Calculations on H5BNCl (Cmc21) with DD-r2SCANH yield a calculated E<sub>gap</sub> of 9.4 eV.
With r2SCANh, we obtain for Bi8ScIr7O32 (P1) a calculated E<sub>gap</sub> of 0.0 eV.